{"compound": "orthorhombic Y2PdGe", "space_group": "Amm2, No. 38", "system": "(110)-oriented surface, 11.5 Å film", "method": "HSE12", "mean density of states in a window of roughly ±0.2 eV centred on EF [states/eV per atom]": 0.309}